{"formula": "adsorbate-free Cu(100)", "case": "C atom (bonded to 3 H and C; one of 2 alike) of intact adsorbed Ru(EtCp)2, areal coverage of 0.99 per square nanometer", "xc": "r2SCAN+rVV10", "remark": "partly dissociated, with a bond stretched by over 18%", "C–H bond length [Å]": 1.09, "bond length d(C-C) [Å]": 1.52, "height along the surface normal, measured from the adsorbate-free slab's topmost heavy atom [Å]": 3.5}
{"formula": "hydroxylated α-Al2O3(0001) slab carrying 15.3 bridging OH groups per square nanometer of surface", "case": "C atom (in CH3Ga; bonded to 3 H and Ga) of the adsorbed product of the step O-H* + O-GaMe2* → (O)2GaMe* + CH4 (earlier: GaMe3 binds at O-H and loses Me as CH4), areal coverage of 0.73 per square nanometer", "xc": "r2SCAN+rVV10", "remark": "the product may have lower forms", "C–H bond length [Å]": 1.09, "C–Ga bond length [Å]": 1.95, "height along the surface normal, measured from the adsorbate-free slab's topmost heavy atom [Å]": 2.7}